First-principles data

Task: estimate the rev-vdW-DF2 result for Mo(CH2CHCHCH2)3 adsorbed on Mo(110) precovered with 1.7 CH2CHCHCH2 per nm² (1.75 nm² cell).
Answer: shortest bond from adsorbate Mo to surface Mo 2.44 Å, d_min(C–Mo), adsorbate C to surface Mo 2.16 Å, d_min(H–Mo), adsorbate H to surface Mo 1.99 Å, maximum C–C bond distance in the adsorbate 1.50 Å, longest molybdenum-carbon bond length in the adsorbate 2.32 Å and longest carbon-hydrogen bond length in the adsorbate 1.17 Å

Task: estimate the rev-vdW-DF2 result for MoO₂Br₂ on the Si-terminated (110) surface of Mo₃Si precovered with 17.7 Mo/nm² (1.35 nm² cell) (remark: it may split as it lands).
Answer: shortest bond from adsorbate Mo to surface Mo 2.68 Å, d_min(Br–Mo), adsorbate Br to surface Mo 2.53 Å, d_min(O–Mo), adsorbate O to surface Mo 1.85 Å, longest molybdenum-bromine bond length in the adsorbate 2.75 Å and longest molybdenum-oxygen bond length in the adsorbate 2.13 Å